Calculated properties

wurtzite CdO, (11-20) plane strained biaxially by +2% by PBE+D3 -> strain energy Es 3.409 meV per atom, average of the two in-plane principal stresses (tension taken as positive) 1.786 GPa
Zr3Si3N8 (No. 146), uniaxial strain ∥ [0001]: +1%, transverse dimensions constant by MACE-MPA-0+D3(BJ) (machine-learned potential) -> strain energy Es 0.981 meV per atom, uniaxial stress (tension positive) 2.677 GPa
SnGeBi2Te5 (No. 160), -1.5% biaxial strain in (0001), no Poisson relaxation by LDA -> strain energy Es 4.497 meV per atom, average of the two in-plane principal stresses (tension taken as positive) -1.566 GPa
Ca3WO6 (R-3), +2% biaxial strain in the (0001) plane by CHGNet 0.3.0 (machine-learned potential) -> strain energy Es 4.466 meV per atom, average of the two in-plane principal stresses (tension taken as positive) 2.499 GPa
AgNiAsCl (No. 160), (0001) plane strained biaxially by -0.75% by PET-MAD-S 1.6 (machine-learned potential) -> strain energy Es 0.661 meV per atom, average of the two in-plane principal stresses (tension taken as positive) -0.797 GPa
CoB (No. 63), -1.2% strain applied along the [100] axis by PBEsol (remark: doubtful: it includes the strain energy of another functional's geometry) -> strain energy Es -1.634 meV per atom
TiSn2SSe5 (No. 156), +3% strain applied along the [11-20] axis by PET-OMat-S+D3(BJ) (machine-learned potential) -> strain energy Es 5.661 meV per atom, uniaxial stress (tension positive) 2.479 GPa
ordered Hf0.25Zr0.75O2 (No. 121), +0.5% strain applied along the [110] axis by PBEsol -> strain energy Es 0.175 meV per atom, uniaxial stress (tension positive) 1.176 GPa
ordered Ga0.25Al0.75N (No. 166), +1.5% biaxial strain in (11-20), no Poisson relaxation by PBE -> strain energy Es 7.409 meV per atom, average of the two in-plane principal stresses (tension taken as positive) 8.943 GPa
B27 TiSi, -1% strain applied along the [001] axis by MACE-MPA-0 (machine-learned potential) -> strain energy Es 1.149 meV per atom, uniaxial stress (tension positive) -2.477 GPa
CoAuSn8 (No. 21), -2% strain applied along the [100] axis by SevenNet-0 (machine-learned potential) -> strain energy Es 0.973 meV per atom, uniaxial stress (tension positive) -0.632 GPa
Nb4TaVC2N4 (No. 8), -1% strain applied along the [100] axis by PET-OMat-S (machine-learned potential) -> strain energy Es 1.527 meV per atom, uniaxial stress (tension positive) -4.675 GPa
WReO6, free-standing 2D crystal, -1% in-plane biaxial strain by PET-OMAD-S (machine-learned potential) -> strain energy Es 3.694 meV per atom, average in-plane stress (tensile positive) -3.450 N/m
In2Al3As4Sb (R3m), -0.8% uniaxial strain along [11-20] by MACE-MPA-0 (machine-learned potential) -> strain energy Es 0.358 meV per atom, uniaxial stress (tension positive) -0.536 GPa
HfS2, sheet, +3% uniaxial strain in its plane, at right angles to a shortest lattice vector by r2SCAN+rVV10 -> strain energy Es 8.769 meV per atom, σ2D (uniaxial, tensile positive) 2.497 N/m
Bi3SbSe3Te3 (Cm), +3% biaxial strain in the (001) plane, other dimensions held by r2SCAN -> strain energy Es 8.526 meV per atom, average of the two in-plane principal stresses (tension taken as positive) 1.275 GPa